Calculated properties

Crystal & Symmetry & Method & Relative volume increase over the lattice with all lithium extracted [%] & Average open-circuit voltage (OCV) for full lithium removal [V] & Average Li binding energy [eV atom⁻¹] & Energy above competing phases after complete Li removal [meV/atom] & Energy relative to competing phases after complete removal of lithium [meV/atom] \\
\hline
LiV2F7 & C2/c & r2SCAN+U & -1.4 & 4.48 & 4.48 & 23 & 23 \\
LiMn$_{2}$F$_{7}$ & C2/c, No. 15 & r2SCAN+U & 3.3 & 5.36 & 5.36 & -9 & -9 \\